Calculated properties

| Compound | Symmetry | Case | Functional | Remark | Surface energy [J m⁻²] | experiment |
|---|---|---|---|---|---|---|
| VW | Cmmm | (100) surface, 9.3 Å film | PET-OMAD-S (machine-learned potential) | - | 3.6 | - |
| InGa2As3 | I-4m2 | (100) surface, 6.2 Å film | rVV10 | - | 0.7 | - |
| TaNbC2 | P-6m2 | (11-20) surface, film 7.6 angstroms in thickness | PW91 | doubtful: it includes the strain energy of another functional's geometry | 2.4 | - |
| BiSbSeTe2 | Cm | (010) surface, 4.2 Å film | GGA-PBEsol | - | 0.3 | - |
| Ni2B (dinickel boride) | I4/mcm | (1 0 1) surface, film 8.1 angstroms in thickness | GGA-PBEsol | doubtful: it includes the strain energy of another functional's geometry | 2.7 | - |
| alpha-cristobalite silica | P4_12_12 | (0 0 1) surface, film 5.2 angstroms in thickness | GGA-PBE | doubtful: it includes the strain energy of another functional's geometry | 2.1 | SiO2 (phase not stated): mean surface energy = 0.2577 J/m² (powder, filler surface in air, sum of dispersion and polar components, gravimetric wetting measurement) |
| ZnGaPS | R3m | (11-20) surface, 7.6 Å film | PET-MAD-S 1.6+D3(BJ) (machine-learned potential) | - | 0.9 | - |
| NaSbSSe | R3m | (11-20) surface, film 10.2 angstroms in thickness | r²SCAN | doubtful: it includes the strain energy of another functional's geometry | 0.3 | - |
| LaY2LuO6 | P3m1 | (11-20) surface, 3.7 Å film | r²SCAN | doubtful: it includes the strain energy of another functional's geometry | 1.2 | - |
| B2 AlPd | Pm-3m | (1 1 0) surface, film 10.8 angstroms in thickness | GGA-PBEsol | - | 1.4 | - |
| CrB-type calcium monosilicide | - | (0 0 1) surface, film 5.8 angstroms in thickness | GGA-PBEsol | - | 1.0 | - |
| CdZn2Se3 | Imm2 | (0 1 0) surface, film 18.7 angstroms in thickness | Stillinger-Weber (force field) | - | 0.9 | - |